r2SCAN+rVV10 predicts that PaLa3K3S8 (space group R-3m, #166) has a magnetisation of 0.026 T.

r²SCAN predicts that Ga2RuSc6 (space group P-62m, #189) has an electrons per atom (filled shells, Sc 3d) of 1.8, a band centre from the Fermi level (filled shells, Sc 3d) of -1.47 eV, an electrons per atom (filled shells, Ru 4d) of 7.6, a band centre from the Fermi level (filled shells, Ru 4d) of -2.40 eV, an electrons per atom (filled shells, Ga 4s) of 1.3 and a band centre from the Fermi level (filled shells, Ga 4s) of -6.29 eV.

r²SCAN gives GaLaPoO6 (space group P-31c, #163) a mean Bader charge (La) of 2.31 e, a mean Bader charge (Ga) of 2.01 e, a mean Bader charge (Po) of 3.01 e and a mean Bader charge (O) of -1.22 e.

r²SCAN gives AuAgSr2 (space group Amm2, #38) a field gradient Vzz (Ag) of 5.72 ×10²¹ V/m² and a field gradient's asymmetry (Ag) of 0.81.

r²SCAN predicts that AuRuBa6 (space group R-3, #148) has a nearest neighbours (Ba–Ru) of 3.03 Å and a nearest neighbours (Ba–Au) of 3.32 Å.

r²SCAN predicts that PaNH2 (space group Pmmn) has a field gradient Vzz (N) of 0.71 ×10²¹ V/m², a field gradient's asymmetry (N) of 0.23, a quadrupole coupling size (N) of 0.352 MHz, a highest NQR line (N) of 0.284 MHz, a field gradient Vzz (H) of -0.48 ×10²¹ V/m² and a field gradient's asymmetry (H) of 0.60.

r²SCAN predicts that Ba2Si3 (space group Cmcm, #63) has a reflectance (450 nm) of 41 %, a reflectance (550 nm) of 31 %, a reflectance (633 nm) of 28 % and a reflectance (650 nm) of 29 %.

r2SCAN+rVV10 predicts that C10H12N2O4Zn (space group P2/c, #13) has a quadrupole coupling size (Zn) of 12.4 MHz and a highest NQR line (Zn) of 3.51 MHz.

r²SCAN gives Sc3PTe (space group P21/m) (remark: metallic, and in good metals electrons carry most of the heat) a bulk over shear modulus of 1.78, a longitudinal sound speed of 5.59 km/s, a transverse sound speed of 3.17 km/s, a mean sound speed of 3.53 km/s, a Debye temperature of 376 K and a minimum lattice thermal conductivity of 0.85 W/(m K).

r²SCAN gives Ga4InMg (space group Immm, #71) a mean Bader charge (Mg) of 1.56 e, a mean Bader charge (In) of 0.29 e and a mean Bader charge (Ga) of -0.46 e.

r²SCAN predicts that SnZnAu4 (space group P2/m, #10) has an electrons per atom (filled shells, Sn 5p) of 2.7 and a band centre from the Fermi level (filled shells, Sn 5p) of -4.26 eV.

r²SCAN predicts that BaSrCu2O4 (space group P4/mmm) has a gap slope with pressure of 1.4 meV/GPa, a calculated gap slope with log volume of -0.16 eV, a calculated least direct gap slope with log volume of -0.96 eV, a log moment slope with log volume of 0.16 and a hydrostatic bulk modulus of 115 GPa.

r²SCAN predicts that ZnSc3O (space group C2/m, #12) has a unscreened plasma energy of free electrons of 2.23 eV, a least unscreened plasma energy over polarisations of 1.40 eV, a lowest plasmon of 13.33 eV, a plasmonic quality −ε1/ε2 at 633 nm of 0.14, a sunlight absorbed by an opaque piece of 45 % and a daylight through a 10 nm film of 35 %.

r2SCAN+rVV10 gives C30H46 (space group P-1, #2) a bulk modulus of 12 GPa.

r2SCAN+rVV10 predicts that VS3 (space group P2_1/m, #11) has a shear modulus of 25.3 GPa, a Young's modulus of 63.6 GPa, a Poisson ratio of 0.26, a density of 3.43 g/cm³, a hydrostatic bulk modulus of 38.6 GPa and a universal anisotropy index of 3.7.

r²SCAN gives Sc2S3 (space group R-3, #148) a distance to the next valence band of 0.00 eV.

r²SCAN predicts that Ru2InBa3O9 (space group P-3m1, #164) has a states at the Fermi level per eV per atom of its element (Ba 5d) of 0.031, a states at the Fermi level per eV per atom of its element (In 5s) of 0.002, a states at the Fermi level per eV per atom of its element (In 5p) of 0.009, a states at the Fermi level per eV per atom of its element (Ru 4d) of 0.96 and a states at the Fermi level per eV per atom of its element (O 2p) of 0.099.

r²SCAN predicts that Cs2KBO3 (space group C2) has an electrons per atom (filled shells, Cs 5p) of 5.9, a band centre from the valence band top (filled shells, Cs 5p) of -8.22 eV, an electrons per atom (filled shells, K 3p) of 5.9, a band centre from the valence band top (filled shells, K 3p) of -13.08 eV, an electrons per atom (filled shells, B 2p) of 1.1 and a band centre from the valence band top (filled shells, B 2p) of -3.55 eV.

r2SCAN + SOC gives C16H23NO8 (space group P1) a valence spin splitting of 1 meV and a conduction spin splitting of 0.00 meV.

r²SCAN predicts that FeRhP6 (space group C2/m) has a formation energy of -0.48 eV/atom.

r²SCAN predicts that FeLuH5 (space group Cmcm, #63) has a hole mass (along c) of 4.0 m_e and a hole mass (along a) of 13 m_e.

r²SCAN predicts that Al2ZnCu5 (space group I4/mmm, #139) has a states at the Fermi level of 0.24 per eV per atom.

r2SCAN+rVV10 predicts that ZrY3Li3Te8 (space group R-3m, #166) has a calculated least direct gap of 0.82 eV and a calculated band gap with spin-orbit coupling of 0.52 eV.

HSE predicts that Sn3Pt4PdSr2 (space group P-4m2, #115) has a calculated band gap of 0.00 eV.

r²SCAN predicts that ScCuOS (space group P222_1, #17) has an electron density of states mass of 1.5 m_e, an effective density of conduction states at 300 K of 4.6e+19 per cm³, a distance to the next conduction band of 0.10 eV, a hole mass of 1.8 m_e, a hole density of states mass of 3.7 m_e and an effective density of valence states at 300 K of 1.8e+20 per cm³.

r²SCAN predicts that IrZrB4 (space group Pbam, #55) has a permittivity at 633 nm (ε1) of 2.1 and a permittivity at 633 nm (ε2) of 17.

r²SCAN gives Al12WMg16 (space group R3m, #160) a formation energy of 0.04 eV/atom.

r²SCAN gives Al5Ta (space group P6_322, #182) a states at the Fermi level per eV per atom of its element (Ta 5d) of 1.52 and a states at the Fermi level per eV per atom of its element (Al 3p) of 0.22.

r²SCAN gives rutile PtO2 a colour CIELAB (L*) of 61, a colour CIELAB (a*) of 0.00, a colour CIELAB (b*) of -1 and a colour CIELAB (C*) of 1.

r2SCAN+rVV10 gives Bi2Au2Ca (space group P2_1/m, #11) an electrons per atom (filled shells, Au 5d) of 9.7, a band centre from the Fermi level (filled shells, Au 5d) of -4.94 eV, an electrons per atom (filled shells, Bi 6s) of 1.9, a band centre from the Fermi level (filled shells, Bi 6s) of -11.31 eV, an electrons per atom (filled shells, Bi 6p) of 3.7 and a band centre from the Fermi level (filled shells, Bi 6p) of -3.11 eV.

r²SCAN predicts that Au3Mg9Ca (space group C2/m, #12) has an elastic constant (C44) of 45.8 GPa, an elastic constant (C55) of 18.8 GPa, an elastic constant (C66) of 23.8 GPa, an elastic constant (C15) of -3.3 GPa, an elastic constant (C25) of 5.5 GPa and an elastic constant (C35) of 3.5 GPa.

r²SCAN gives CoMnLaC2 (space group I-4m2, #119) a field gradient Vzz (C) of -0.86 ×10²¹ V/m² and a field gradient's asymmetry (C) of 0.15.